Mn3Fe3Sb2P (#174) by LDA (remark: doubtful: it includes the strain energy of another functional's geometry) => mixing energy relative to MnFeP and MnFeSb in the P-62m structure -8.504 meV per atom